Simulation summary

Hf2ZrNi4Si4 in Immm, +2% uniaxial strain along [001], other dimensions held by DFT-PBEsol → density of states within about 0.4 eV of the Fermi energy 0.396 states/eV per atom, E<sub>strained</sub> − E<sub>unstrained</sub> 6.235 meV/atom, uniaxial tensile stress (negative in compression) 6.850 GPa
BeHg<sub>4</sub>Te<sub>5</sub> in I-4, +1.6% biaxial strain in the (001) plane by HSEsol → calculated bandgap energy 0.4 eV
Ti6Nb3FeRu2 in Cmmm by HISS → density of states within about 0.4 eV of the Fermi energy 0.587 states/eV per atom
HfSnS<sub>2</sub>Se<sub>2</sub> in P2/m by DFT (LDA) → bulk modulus B 47 GPa